Calculations on one Nb atom on free-standing monolayer 1H-MoTe2 with one Mo vacancy (where it lands) with r2SCAN+rVV10 (remark: this method missed its lab check) yield a distance from the sheet's mid-plane of 2.95 Å.

With LDA, we obtain for ZrO₂ in the tetragonal P42/nmc structure with Tb replacing 12.5% of the cations, charge-balanced by vacancies on 3.12% of the O sites (stress-free, one quasi-random Zr28Tb4O62 cell) (remark: not checked against measurements) a mean optical permittivity of 5.43.

With HSE06 on r2SCAN+rVV10 geometries, we obtain for Pca2₁ HfO₂ with Y on 3.12% and V on 3.12% of the cation sites (stress-free, one quasi-random Hf30YVO64 cell, lowest unconstrained path found for polarization reversal in 32 formula units) (remark: the saddle is unconfirmed) a calculated band gap (at the transition state) of 3.82 eV.

With r2SCAN, we obtain for a bismuth-vacancy complex in Ge (germanium) (in its lowest form at each charge) (remark: the spin is unsure) a lowest principal value of the elastic dipole (positive if it expands the crystal) (charge -1, Fermi level at the valence band top) of -2.4 eV, a middle principal value of the elastic dipole (positive if it expands the crystal) (charge -1, Fermi level at the valence band top) of -2.4 eV and a highest principal value of the elastic dipole (positive if it expands the crystal) (charge -1, Fermi level at the valence band top) of -1.2 eV.

With PBEsol ΔSCF on r2SCAN+rVV10 geometries, we obtain for a surface Zr atom (bonded to 6 O, and to N of the adsorbate; 0.9 Å below the adsorbate-free surface's top heavy atom) beside intact adsorbed trisilylamine on pristine (-111) facet of m-ZrO₂ (coverage 0.75 per nm²) (remark: its lab check passed, but had no case like this; at best metastable, as a reacted form is lower; less sure for a transition metal in a compound) a core-level Zr 3d5/2 binding-energy shift (relative to the substrate's own line) of -0.09 eV.

Calculations on diffusion of the pair of substitutional As and a vacancy on Si sites along the Σ3 (112)[1-10] symmetric tilt grain boundary in diamond-cubic Si (charge 0) with r2SCAN (remark: not checked against measurements) yield a segregation energy from the same defect in bulk Si (negative if bound) of -0.78 eV.

Calculations on a Ga atom (bonded to 4 O; to 5 O without the defect; 2.30 Å from the defect) at an O vacancy holding one H (charge +1; as H on metal; the missing O was bonded to 2 In and 2 Ga; nearest metals Ga at 1.8 Å, In at 2.2 Å, Ga at 2.3 Å, In at 2.4 Å and Ga at 3.4 Å) in amorphous indium gallium oxide with an atomic In:Ga ratio of 2:1 with HSE06 on r2SCAN geometries (remark: such values missed their lab check; a learned potential made the glass; the structure isn't a minimum in HSE06) yield a quadrupole coupling C_Q of ⁷¹Ga of 38.1 MHz.

With r2SCAN, we obtain for a Zn atom (bonded to 5 O; 3.20 Å from the defect) at interstitial H (charge -1; as H on metal; nearest metals Zn at 1.7 Å, Ga at 1.9 Å, Ga at 2.8 Å, In at 2.8 Å and Zn at 2.9 Å) in a-In–Ga–Zn–O with cation ratio In:Ga:Zn = 1:3:6 (remark: such values missed their lab check; a learned potential made the glass; usually not the lowest form at this charge) a quadrupole coupling C_Q of ⁶⁷Zn of -11.7 MHz and a field-gradient asymmetry η of 0.27.

Calculations on substitutional boron on the beryllium site in alpha-beryllium oxide (charge -1, atom: B with 3 O at 1.53 to 1.56 Å and 2 Be at 1.84 to 1.85 Å, part of the defect) with r2SCAN yield a Bader charge of B (ground state) of 0.85 e.

Calculations on a recoiling S atom in WS2 (2H polytype, bonded to 3 W, 150-atom cell at 0 K, at r2SCAN+rVV10's lattice, kicked along [0.8 -1 0.2 -0.14], 60° from pointing at a bonded neighbour, on a line that passes 1.4 Å from the S atom 2.8 Å ahead, one trajectory after a recoil of 14.3 eV) with r2SCAN molecular dynamics yield a potential energy over the perfect crystal's (at 442.38 fs) of 10.24 eV and a potential energy over the perfect crystal's (at 664.1 fs) of 9.38 eV.

Calculations on Si(NH₂)₂(OH)-NHSiH₃ + F⁻ (aq), TS3 of Si-N cleavage, silicon nitride cluster model (4 further explicit waters, etchant at 1 mol/L, associative path; at this point: Si-N breaks and H transfer) with ωB97M-V/SMD//B3LYP-D4 yield a Si-N Wiberg bond order (bond to the leaving group) of 0.20, an intrinsic atomic orbital charge on the central Si of 1.83 e and an intrinsic atomic orbital charge on the leaving N of -0.98 e.

Calculations on a surface N atom (bonded to 3 Ga, and to C of the adsorbate; level with the adsorbate-free surface's top heavy atom) beside intact adsorbed acetylacetone (enol) on bare GaN(10-10) surface (coverage 1.01 per nm²) with r2SCAN ΔSCF on r2SCAN+rVV10 geometries (remark: its lab check passed, but had no case like this; at best metastable, as a reacted form is lower) yield a core-level N 1s binding energy (from the vacuum level of the adsorbate-free surface, calibrated to one measured line) of 402.21 eV, a core-level N 1s binding-energy shift (relative to the substrate's own line) of 0.42 eV, an initial-state part of the N 1s shift (relative to the substrate's own line) of 0.11 eV and a final-state (screening) part of the N 1s shift (relative to the substrate's own line) of 0.31 eV.

With r2SCAN+rVV10, we obtain for bare Au(100) following fluorine adsorption, 23.8 × 10¹⁴ cm⁻² F added (1.34 nm² cell) (remark: a rebuilt layer, which a real surface needn't reach) a number of broken back bonds in the cell of 50.

With HSE06, we obtain for Hf substituting for Si near the interface between Si₄O₅N₂ and Si(001) (1.7 Å into the amorphous Si4O5N2 from interface 2, at a site bonded to 1 N + 3 O) (remark: one site in one model) a net spin moment (charge state 0) of 0.00 μB, a length of the Hf atom's shortest bond, to O (charge state 0) of 1.888 Å and an intrinsic atomic orbital (IAO) charge of the Hf atom (charge state 0) of 1.57 e.

With r2SCAN, we obtain for Be on Al's site next to Mg on Al's site in wurtzite AlN (P63mc) (in its lowest form at each charge) (remark: the pair may not be bound; not checked against measurements) a lowest principal value of the elastic dipole (positive if it expands the crystal) (charge -2, Fermi level at the valence band top) of -11.2 eV, a middle principal value of the elastic dipole (positive if it expands the crystal) (charge -2, Fermi level at the valence band top) of 9.5 eV and a highest principal value of the elastic dipole (positive if it expands the crystal) (charge -2, Fermi level at the valence band top) of 10.0 eV.

With PBEsol on HSE06 geometries, we obtain for Si on Hf's site next to W on Hf's site in monoclinic HfO2 (P21/c) (charge 0, spin 1, about C1 symmetry, nucleus: Hf with 7 O at 2.07 to 2.30 Å, 3.33 Å from the atom with the most spin) (remark: hardly checked against measurements for such a metal; the isotropic part lacks core polarization) an isotropic ¹⁷⁷Hf hyperfine coupling a of 15.3 MHz and an axial ¹⁷⁷Hf hyperfine coupling b (A∥ = a + 2b) of 0.52 MHz.

With ωB97X-D3(BJ), we obtain for the transition state of the gas-phase ligand exchange TaH2I3 + SiH4 → TaH3I2 + SiH3I (singlet path) a magnitude of the imaginary frequency of 221 cm-1, a Ta-Si distance (additional bond between the two reactants) of 2.73 Å, a Ta-Si Mayer bond order (additional bond between the two reactants) of 0.40, a Ta-H distance (additional bond between the two reactants) of 2.24 Å, a Ta-H Mayer bond order (additional bond between the two reactants) of 0.18 and a total Hirshfeld charge on the first reactant's atoms of -0.05 e.

With DD-PBE0 on HSE06 geometries, we obtain for Al on Zr's site next to W on Hf's site in HfZrO4 (Pc) (polar orthorhombic phase, Hf and Zr in alternate (001) planes, charge -2, spin 3/2, about C1 symmetry, nucleus: W with 6 O at 2.08 to 2.24 Å, part of the defect and with the most spin) (remark: transition-metal guests' couplings missed their lab check; much of the isotropic part may be the PAW potential's error; the PAW potential made test molecules' isotropic parts too large; the orbital term is left out, and may be large; the isotropic part lacks core polarization) an isotropic ¹⁸³W hyperfine coupling a of -154 MHz.

Calculations on gas-phase loss of an Cl atom from YCl₃(thf), giving YCl₂(thf) (thf: tetrahydrofuran) with ωB97M-V//ωB97X-D3(BJ) (remark: not checked against measurements) yield a bond dissociation energy at 0 K of 5.73 eV.

Calculations on gaseous Mg(NH2)(NEt2) (name: amido(diethylamido)magnesium) with binary-encounter-Bethe (BEB) theory on G0W0 levels//ωB97X-D3(BJ) (remark: not checked against measurements) yield an electron-impact ionization rate coefficient (Maxwellian electrons, kT = 2 eV) of 9.9e-16 m³/s, an electron-impact ionization rate coefficient (Maxwellian electrons, kT = 3 eV) of 6.1e-15 m³/s, an electron-impact ionization rate coefficient (Maxwellian electrons, kT = 5 eV) of 3.3e-14 m³/s and an electron-impact ionization rate coefficient (Maxwellian electrons, kT = 10 eV) of 1.6e-13 m³/s.

With r2SCAN ΔSCF on r2SCAN+rVV10 geometries, we obtain for a surface Ir atom (bonded to 9 Ir, and to N of the adsorbate; 0.1 Å above the adsorbate-free surface's top heavy atom) beside intact adsorbed HNEtMe on bare Ir(111) surface (coverage 0.98 per nm²) (remark: its lab check passed, but had no case like this) a core-level Ir 4f7/2 binding energy (from the Fermi level, calibrated to one measured line) of 60.67 eV, a core-level Ir 4f7/2 binding-energy shift (relative to the substrate's own line) of -0.13 eV, an initial-state part of the Ir 4f7/2 shift (relative to the substrate's own line) of -0.23 eV and a final-state (screening) part of the Ir 4f7/2 shift (relative to the substrate's own line) of 0.10 eV.

With HISS + transition-state theory with a kT/h prefactor, we obtain for a Si dangling bond (backed by two Si and one Ge, a model of the Pb1 centre) near the interface of SiO2 on Si0.5Ge0.5(001) strained to Si (1.0 Å into the Si0.5Ge0.5 from interface 1, total charge 0, reaction: Si• + H2O → Si-OH + H) (remark: one path at one site in one model; the bonds that change differ from those named; the released atom ends up bonded, not free; an end point may not be fully relaxed; the products have a lower arrangement; the end differs between HSE06 and r2SCAN; not checked against measurements) a log10 of the zero-point-corrected reverse rate per second (at 125 °C) of -3.4 and a log10 of the zero-point-corrected reverse rate per second (at 400 °C) of 3.5.

With LC-ωPBE-D3(BJ)/SMD//B3LYP-D4, we obtain for the aqueous cleavage of the Zn-O bond of Zn(OH)(H2O)2-OSn(OH)3 (a cluster model of an oxide of In, Ga, Zn or Sn, such as IGZO or ITO) by HF with H3O⁺ (3 further explicit waters, etchant at 1 mol/L, its parts already together, a path on which the metal first binds the new group) (remark: this method missed its lab check; includes the metal's uptake of water; the metal may hold too few waters; forms with a further bridge, which can be much lower, were left out) a Gibbs energy of the product complex relative to the separated reactants (25 °C) of -137.9 kJ/mol.

Calculations on an O vacancy with added N near the interface of amorphous SiO2 on amorphous InGaZnO4 (2.2 Å into the amorphous InGaZnO4 from interface 1) with r2SCAN (remark: one site in one model; a metastable level in HSE06; the glass itself may hold the carrier; the passivant doesn't stay bonded at the defect; the defect moves or rebonds away from this site; a nearby site is lower; a lower state of another sort isn't counted; includes a wider rearrangement of the stack; an unsure charge correction; the same calculation in HSE06 missed its lab check) yield a transition level above valence band of amorphous InGaZnO4 (+5/+4) of 1.02 eV.

Calculations on the gas-phase protolysis NbCp(CO)4 + HI → NbI(CO)4 + CpH with ωB97X-D3(BJ) yield an activation entropy at 298 K and 1 bar (from separated reactants, singlet path) of -159.5 J/(mol K) and a zero-point contribution to the activation enthalpy (from separated reactants, singlet path) of 1.3 kJ/mol.

Calculations on Li-Si codoped zincblende AlN with 2.08% and 4.17% of the cations replaced, respectively (stress-free, one quasi-random Al45Si2LiN48 cell) with r2SCAN (remark: not checked against measurements) yield an energy relative to the wurtzite phase of 56.2 meV per formula unit.

Calculations on B solute at the Σ5 (310)[001] STGB in bcc W (interstitial, 1.26 solute atoms per nm²) with r2SCAN + Landauer transport (remark: this method missed its lab check on pure metals' clean boundaries; may not be converged) yield a specific resistance added to the clean boundary's of -0.030 fΩ m², a specific resistance of 1.11 fΩ m², a mean electron reflection probability of 49.0 % and a Landauer conductance per area of 0.4434 ×10¹⁵ S/m².

With LAK on r2SCAN geometries, we obtain for a Ga atom (neighbours O at 1.77, 1.78 and 1.78 Å; nearest metal Ga at 3.05 Å; 2.4 Å from the defect) at an O vacancy (charge +2; the missing O was bonded to 1 In, 1 Ga and 1 Zn; nearest metals In at 2.1 Å, Ga at 2.4 Å, Zn at 2.7 Å, Ga at 3.6 Å and Ga at 3.7 Å) in InGaZnO₄ (amorphous, quench rate = 3 K/ps) (remark: such values missed their lab check; a learned potential made the glass; includes a lasting rearrangement of the glass) a quadrupole coupling C_Q of ⁷¹Ga of 60.4 MHz and a field-gradient asymmetry η of 0.14.

Calculations on interstitial Ni at the C core of the basal 90° Shockley partial in SiC (silicon carbide) (#186) (4H polytype, Burgers vector 1/3⟨1-100⟩, line along ⟨11-20⟩, glide plane (0001), core structure: glide set, with the single-period reconstruction, one defect per 12.3 Å of line) with r2SCAN yield a distance from Ni to its nearest atom (at the core, charge 0) of 1.94 Å, a Löwdin charge of Ni (at the core, charge 0) of 0.66 e, a distance of its best site from the core's centre (charge 0) of 0.4 Å and an excess Voronoi volume of its best site in the clean core (charge 0) of -2.0 %.

With harmonic transition-state theory on optB88-vdW//rev-vdW-DF2, we obtain for the reaction CO2* → CO* + O* on Si-terminated Mo3Si(110) precovered with 3.0 CO per nm² (1.35 nm² cell) (remark: the same calculation in rev-vdW-DF2 missed its lab check on clean surfaces' barriers; any barrier to entering the layer is left out) a log10 of the reaction probability per collision from the gas (300 °C, if the layer doesn't block it) of -1.6.

With r2SCAN with half a core hole, we obtain for an O atom (neighbours Zn at 1.99 Å (which has 3 O), In at 2.13 Å (5 O), In at 2.25 Å (6 O), In at 2.41 Å (5 O); 2.51 Å from the defect) at an O vacancy (charge 0; the missing O was bonded to 2 In and 2 Zn; nearest metals Zn at 1.6 Å, Zn at 1.7 Å, In at 2.0 Å, In at 2.3 Å and Ga at 3.3 Å) in a-In–Ga–Zn–O with cation ratio In:Ga:Zn = 5:1:3 (1 eV broadening, energy scale calibrated to ZnO's measured peak) (remark: not checked against measurements; a learned potential made the glass; the structure isn't a minimum in HSE06) a peak cross-section of the O K-edge absorption (1st of 2 peaks) of 0.85 Mb and a peak cross-section of the O K-edge absorption (2nd of 2 peaks) of 1.12 Mb.

With ωB97M-V//ωB97X-D3(BJ), we obtain for the gas-phase ligand exchange HfH2F2 + SiH4 → HfH3F + SiH3F (remark: not checked against measurements; the saddle lies below the separated products) an activation enthalpy at 298 K (from separated reactants, singlet path) of 99.8 kJ/mol.